DFT results

HSE06 predicts that the (001) face of francium tin iodide Fr2SnI4 (I4/mmm, no. 139) (9.6 Å thick layer) has an ionization potential of 4.47 eV.
LDA predicts that an ultrathin sheet of Mo2S3Te (C2/m, no. 12) (thickness of 2 layers) has an ionization potential of 6.01 eV.
HSE06@PBE gives the (100) face of PbFCl-type YOCl (5.8 Å thick layer) an ionization potential of 7.13 eV.
HISS predicts that the (010) surface of ScCoP (Pnma) (7.4 Å film) has an ionization potential of 4.27 eV.